Q: What does ωB97M-V without VV10//ωB97X-D3(BJ) give for gaseous Al(iPr)Cl2 (name: dichloro(isopropyl)aluminium)?
A: The dipole moment is 2.15 D.

Task: estimate the ωB97X-D3(BJ) result for gaseous Cu(C2H5).
Answer: dipole moment 2.28 D

Q: What does PBE0-D3(BJ) give for gaseous TeH(SiMe3)?
A: The dipole moment is 2.01 D, the orbital energy of the HOMO is -6.16 eV, the calculated HOMO–LUMO gap is 5.61 eV, the E_ZPVE is 309.6 kJ mol⁻¹, the standard-state entropy at 298 K is 408 J/(mol K) and the strongest IR band position (harmonic) is 861 cm^-1.

Q: What does rev-vdW-DF2 give for gaseous Rh(C6H10)(C5H5) (C6H10 has SMILES C=C(C)C(=C)C) (from the crystal with space group P21/c, 4 formula units per primitive cell, hypothetical packing copied from the Co analogue)?
A: The dipole moment is 1.09 D and the mean bond length ⟨d(Rh–C)⟩ is 2.185 Å.

Q: What does PBE0-D3(BJ) give for gaseous B(OSiMe3)3?
A: The dipole moment is 0.01 D, the orbital energy of the HOMO is -8.01 eV, the calculated HOMO–LUMO gap is 7.66 eV, the E_ZPVE is 925.7 kJ mol⁻¹, the standard-state entropy at 298 K is 721 J/(mol K) and the strongest IR band position (harmonic) is 1385 cm^-1.

Q: What does PBE0-D3(BJ) give for gaseous SiCl(OH)3?
A: The dipole moment is 0.65 D, the orbital energy of the HOMO is -9.19 eV, the calculated HOMO–LUMO gap is 8.62 eV, the E_ZPVE is 118.4 kJ mol⁻¹, the standard-state entropy at 298 K is 344 J/(mol K) and the strongest IR band position (harmonic) is 821 cm^-1.

Q: What does ωB97M-V without VV10//ωB97X-D3(BJ) give for gaseous Mo(NtBu)2Br (name: bromobis(tert-butylimido)molybdenum)?
A: The dipole moment is 3.84 D.

Task: estimate the ωB97M-V without VV10//ωB97X-D3(BJ) result for gaseous SnHCl (name: chlorohydridotin).
Answer: dipole moment 2.70 D

Task: estimate the ωB97M-V without VV10//ωB97X-D3(BJ) result for gaseous ZnMe(iBu) (name: isobutyl(methyl)zinc).
Answer: dipole moment 0.43 D

Q: What does scalar-relativistic r²SCAN give for an isolated pair of neutral P and Sb atoms (lowest electronic state found, positive if the Sb end is positive)?
A: The dipole moment μ at an interatomic distance of 2.2 Å is 1.44 D.

Q: What does ωB97X-D3(BJ) give for gaseous MoO2(NH2NH)Br?
A: The dipole moment is 6.14 D.

Q: What does ωB97M-V without VV10//ωB97X-D3(BJ) give for gaseous GaH2(NMe3) (name: dihydrido(trimethylamine)gallium)?
A: The dipole moment is 4.70 D.

Task: estimate the PBE0-D3(BJ) result for gaseous Ge(dmp)2 (dmp: 3-dimethylaminopropyl).
Answer: dipole moment 0.61 D, orbital energy of the HOMO -4.57 eV, calculated HOMO–LUMO gap 4.37 eV, E_ZPVE 884.1 kJ mol⁻¹, standard-state entropy at 298 K 528 J/(mol K) and strongest IR band position (harmonic) 2986 cm^-1

Q: What does ωB97M-V without VV10//ωB97X-D3(BJ) give for gaseous TeO(OH)2 (name: dihydroxooxotellurium)?
A: The dipole moment is 1.40 D.

Task: estimate the ωB97X-D3(BJ) result for gaseous PtHCl3(CO)2.
Answer: dipole moment 4.56 D

Q: What does scalar-relativistic r²SCAN give for an isolated pair of neutral B and Re atoms (lowest electronic state found, positive if the Re end is positive)?
A: The dipole moment μ at an interatomic distance of 0.2 Å is 1.08 D, the dipole moment μ at an interatomic distance of 0.25 Å is 1.28 D, the dipole moment μ at an interatomic distance of 0.3 Å is 1.46 D, the dipole moment μ at an interatomic distance of 0.35 Å is 1.49 D, the dipole moment μ at an interatomic distance of 0.4 Å is 1.44 D and the dipole moment μ at an interatomic distance of 0.45 Å is 1.48 D.

Task: estimate the PBE0-D3(BJ) result for gaseous [Mg(NEtMe)2]2.
Answer: dipole moment 0.01 D, orbital energy of the HOMO -5.02 eV, calculated HOMO–LUMO gap 4.63 eV, E_ZPVE 1154.4 kJ mol⁻¹, standard-state entropy at 298 K 731 J/(mol K) and strongest IR band position (harmonic) 2921 cm^-1

Task: estimate the ωB97M-V without VV10//ωB97X-D3(BJ) result for gaseous SiMe2(OiPr) (name: isopropoxodimethylsilicon).
Answer: dipole moment 0.99 D

Q: What does scalar-relativistic r²SCAN give for an isolated Mn⁰–Zn⁰ atom pair (lowest electronic state located, positive if the negative end points away from Zn)?
A: The dipole moment μ at an interatomic distance of 1.2 Å is -3.70 D, the dipole moment μ at an interatomic distance of 1.3 Å is -3.13 D, the dipole moment μ at an interatomic distance of 1.4 Å is -3.14 D, the dipole moment μ at an interatomic distance of 1.5 Å is -3.04 D, the dipole moment μ at an interatomic distance of 1.6 Å is -0.59 D and the dipole moment μ at an interatomic distance of 1.8 Å is -0.68 D.

Task: estimate the PBE0-D3(BJ) result for gaseous PdI2.
Answer: dipole moment 2.26 D, orbital energy of the HOMO -7.06 eV, calculated HOMO–LUMO gap 2.73 eV, E_ZPVE 3.2 kJ mol⁻¹, standard-state entropy at 298 K 334 J/(mol K) and strongest IR band position (harmonic) 227 cm^-1

Q: What does scalar-relativistic r²SCAN give for an isolated K⁰–Rb⁰ atom pair (lowest electronic state located, positive if the negative end points away from Rb)?
A: The dipole moment μ at an interatomic distance of 0.25 Å is 2.51 D, the dipole moment μ at an interatomic distance of 0.3 Å is 1.89 D, the dipole moment μ at an interatomic distance of 0.35 Å is 1.25 D, the dipole moment μ at an interatomic distance of 0.4 Å is 0.90 D, the dipole moment μ at an interatomic distance of 0.45 Å is -1.13 D and the dipole moment μ at an interatomic distance of 0.5 Å is -0.81 D.

Task: estimate the scalar-relativistic r²SCAN result for an isolated Ge⁰–Hf⁰ atom pair (lowest electronic state located, positive if the negative end points away from Hf).
Answer: dipole moment μ at an interatomic distance of 0.35 Å -0.72 D, dipole moment μ at an interatomic distance of 0.4 Å 1.50 D, dipole moment μ at an interatomic distance of 0.45 Å 2.90 D, dipole moment μ at an interatomic distance of 0.5 Å 3.26 D, dipole moment μ at an interatomic distance of 0.6 Å 4.88 D and dipole moment μ at an interatomic distance of 0.7 Å 4.34 D

Task: estimate the ωB97M-V without VV10//ωB97X-D3(BJ) result for gaseous SiCl(SH) (name: chloro(sulfanyl)silicon).
Answer: dipole moment 1.71 D

Task: estimate the scalar-relativistic r²SCAN result for an isolated pair of neutral K and Au atoms (lowest electronic state found, positive if the Au end is positive).
Answer: dipole moment μ at an interatomic distance of 1.3 Å -4.75 D, dipole moment μ at an interatomic distance of 1.4 Å -5.30 D, dipole moment μ at an interatomic distance of 1.5 Å -5.65 D, dipole moment μ at an interatomic distance of 1.6 Å -5.87 D, dipole moment μ at an interatomic distance of 1.8 Å -6.18 D and dipole moment μ at an interatomic distance of 2 Å -6.54 D